DFT results

crystal  symmetry  method  formation enthalpy [eV per atom]
LiMgPdGe  F-43m  DFT (r2SCAN)  -0.5
Cu3MgS8  C2/m  DFT (r2SCAN)  -0.4